According to r2SCAN with spin–orbit coupling, free carriers (electrons) in Ag₂GeS₃ [Cmc2₁] has a highest power factor over relaxation time (300 K) of 1.7 ×10¹⁰ W/(m K² s), a highest power factor over relaxation time (600 K) of 4.5 ×10¹⁰ W/(m K² s) and a highest power factor over relaxation time (900 K) of 7.7 ×10¹⁰ W/(m K² s).